First-principles data

Within r2SCAN+rVV10, a polar o-phase (Pca21) Hf₀.₅Zr₀.₅O₂ (011) film with 8 layers of metal ions and vacuum on both sides ([001] polar axis, Hf and Zr on alternating atomic planes, coverage per 37 Å² of 1 NH₂⁻ (positive face) and 1 H⁺ (negative face)) (remark: not checked against measurements; the bare film is only metastable) is found to have an energy change from the bare film (per pair of charges put on the faces, taking up NH3, negative if favorable) of -2.360 eV.
Within LDA on r2SCAN+rVV10 geometries, a polar o-phase (Pca21) ZrO₂ (011) film with 6 layers of metal ions and vacuum on both sides (polarization along c, 1 OH⁻ adsorbed on the positive surface and 1 H⁺ on the negative surface per 38 Å² cell) (remark: not checked against measurements; the bare film is only metastable) is found to have an energy change from the bare film (per pair of charges put on the faces, taking up H2O, negative if favorable) of -3.310 eV.
Within r2SCAN+rVV10, a (0001) slab in vacuum with 6 cation layers cleaved from bulk wurtzite AlN (space group P6_3mc) (2×2 cell, with 1 × (F⁻ added on the positive face and H⁺ added on the negative face) per 33 Å² cell, faces named by its polarization as cut) (remark: not checked against measurements; the film left that phase as it relaxed, and what it became depends on the search; the bare film is only metastable) is found to have an energy change from the bare film (per pair of charges put on the faces, taking up HF, negative if favorable) of -9.010 eV.
Within one-shot HSE06 on r2SCAN+rVV10 orbitals and geometries, a polar o-phase (Pca21) HfO₂ (100) film with 6 layers of metal ions and vacuum on both sides (polar axis: c, surface substitution: one O by 2 F, substitutions per face: 1, cell area: 25 Å²) (remark: not checked against measurements; the bare film is only metastable) is found to have an energy change from the bare film (per O replaced by 2 F, taking up HF and giving off H2O, negative if favorable) of -2.426 eV and a change in ionisation energy from the bare film (from the bulk band edge, mean of both faces) of 0.25 eV.